When Cu7V (Fm-3m) is calculated with HSE, the bulk modulus is 119 GPa.

When NbTiZn4 (F-43m) is calculated with GGA-PBEsol, the energy of formation is -0.16 eV per atom.

When CoPu2 (P-62m) is calculated with r²SCAN (remark: doubtful: it relaxed to a cell whose proportions differ from the given one's by over 8%), the energy of formation is -0.02 eV per atom.

When Nb2O9Pb3Zr (Cm) is calculated with LAK (remark: doubtful: it includes the strain energy of another functional's geometry), the energy of formation is -2.40 eV per atom.